Computed values

At the MACE-MPA-0 (machine-learned potential) level, the (100) facet of Zr₂Sn (space group Pnma, orthorhombic) (11.8-Å-thick slab) shows a specific surface energy of 1.43 J/m^2.
At the hybrid DFT (HSE06) level, the (100) facet of ScSbTe (space group I4/mmm, tetragonal) (8.3-Å-thick slab) (remark: doubtful: it includes the strain energy of another functional's geometry) shows a specific surface energy of 0.51 J/m^2.
According to DFT (PBEsol), the (001) facet of Rh₅In₆ (space group Immm, orthorhombic) (6.8-Å-thick slab) has a specific surface energy of 1.22 J/m^2.
At the hybrid DFT (HSE06) level, the (101) surface of AuAg5 (space group P4/mmm) (11.2 Å film) (remark: doubtful: it includes the strain energy of another functional's geometry) shows a specific surface energy of 0.91 J/m^2.
According to WC, the (110) facet of B₂NP (space group Pmc2₁, orthorhombic) (7.5-Å-thick slab) (remark: doubtful: it includes the strain energy of another functional's geometry) has a specific surface energy of 0.79 J/m^2.
According to DFT (PBEsol), the (010) facet of Cd₂HgTe₃ (space group Cc, monoclinic) (13.8-Å-thick slab) has a specific surface energy of 0.22 J/m^2.
According to hybrid DFT (HSE06), the (010) facet of Na₅InO₄ (space group Pmmn, orthorhombic) (3.8-Å-thick slab) has a specific surface energy of 0.78 J/m^2.
At the DFT (PBEsol) level, the (100) surface of SrZn2Sn2 (space group P21/m) (18.7 Å film) shows a specific surface energy of 0.67 J/m^2.
At the DFT (r2SCAN) level, the (110) facet of NiAlGe (space group F4̄3m, cubic) (5.9-Å-thick slab) shows a specific surface energy of 1.52 J/m^2.
At the PET-MAD-S 1.6 (machine-learned potential) level, the (110) facet of B2 KF (13.5-Å-thick slab) shows a specific surface energy of 0.39 J/m^2.
According to DFT (PBEsol), the (001) facet of Zr₂VMnGe₂ (space group P4̄m2, tetragonal) (14.1-Å-thick slab) has a specific surface energy of 2.01 J/m^2.
At the TM level, the (100) surface of MoAl4 (space group I4/m) (16.4 Å film) (remark: doubtful: it includes the strain energy of another functional's geometry) shows a specific surface energy of 2.21 J/m^2.
According to EAM (force field), the (101̄0) facet of Ti₂PtAl₃ (space group P6₃/mmc, hexagonal) (4.5-Å-thick slab) has a specific surface energy of 1.08 J/m^2.
According to PET-OMat-S (machine-learned potential), the (10-10) surface of Ru5Ni (space group R32) (6.6 Å film) has a specific surface energy of 2.97 J/m^2.
According to SCAN+rVV10, the (100) facet of Pb₂SnSe₃ (space group Cmmm, orthorhombic) (9.1-Å-thick slab) (remark: doubtful: it includes the strain energy of another functional's geometry) has a specific surface energy of 0.31 J/m^2.
At the DFT (PBEsol) level, the (101̄0) facet of YRh₂Sn (space group P6₃/mmc, hexagonal) (7.7-Å-thick slab) shows a specific surface energy of 1.82 J/m^2.
According to SCAN, the (10-10) surface of Ba2SrS3 (space group P-3m1) (11.4 Å film) (remark: doubtful: it includes the strain energy of another functional's geometry) has a specific surface energy of 1.02 J/m^2.
According to r2SCAN+SOC, the (110) surface of Ba3MgAg2 (space group P4/mmm) (8.6 Å film) (remark: doubtful: it includes the strain energy of another functional's geometry) has a specific surface energy of 0.44 J/m^2.
According to DFT (r2SCAN), the (001) facet of ordered LaHf₀.₅Zr₀.₅Pt (space group Ibam, orthorhombic) (9.3-Å-thick slab) has a specific surface energy of 1.35 J/m^2.
According to SevenNet-0 (machine-learned potential), the (100) surface of IrBiSb (space group P21/c) (12.2 Å film) has a specific surface energy of 0.46 J/m^2.
At the PET-MAD-S 1.6 (machine-learned potential) level, the (110) facet of BaPdZnSb₂ (space group P4/nmm, tetragonal) (9.5-Å-thick slab) shows a specific surface energy of 0.63 J/m^2.
According to HSEsol, the (100) facet of CaTiF₆ (space group C2/m, monoclinic) (12.3-Å-thick slab) (remark: doubtful: it includes the strain energy of another functional's geometry) has a specific surface energy of 0.32 J/m^2.
According to rMS-RPBEl, the (0001) surface of Zn2Al3 (space group P-3m1) (11.5 Å film) (remark: doubtful: it includes the strain energy of another functional's geometry) has a specific surface energy of 0.73 J/m^2.
According to BEEF-vdW, the (010) surface of Ag2Nb3Se6Te (space group Amm2) (15.2 Å film) (remark: doubtful: it includes the strain energy of another functional's geometry) has a specific surface energy of 0.80 J/m^2.
At the hybrid DFT (HSE06) level, the (010) facet of LaIrAl (space group Pnma, orthorhombic) (8.5-Å-thick slab) (remark: doubtful: it includes the strain energy of another functional's geometry) shows a specific surface energy of 1.20 J/m^2.
According to DFT (r2SCAN), the (001) facet of Rb₂MoO₂S₂ (space group C2/c, monoclinic) (12.7-Å-thick slab) has a specific surface energy of 0.16 J/m^2.
According to DFT (r2SCAN), the (10-10) surface of Sc2Fe3Al (space group P63/mmc) (4.3 Å film) has a specific surface energy of 1.73 J/m^2.
According to HISS, the (101̄0) facet of CoPt₅ (space group P6̄2m, hexagonal) (4.1-Å-thick slab) (remark: doubtful: it includes the strain energy of another functional's geometry) has a specific surface energy of 1.69 J/m^2.
According to DFT (r2SCAN), the (100) facet of Hf₂Rh₂Au (space group P4/mbm, tetragonal) (11.0-Å-thick slab) has a specific surface energy of 1.84 J/m^2.
At the OFR2 level, the (001) facet of NbAu₄ (space group I4/mmm, tetragonal) (10.2-Å-thick slab) (remark: doubtful: it includes the strain energy of another functional's geometry) shows a specific surface energy of 0.97 J/m^2.
According to DFT (PBEsol), the (100) facet of Mg₂CdS₂Se (space group Cmc2₁, orthorhombic) (18.5-Å-thick slab) has a specific surface energy of 0.56 J/m^2.
According to MEAM (force field), the (11-20) surface of CoPd3 (space group R-3m) (6.7 Å film) has a specific surface energy of 1.87 J/m^2.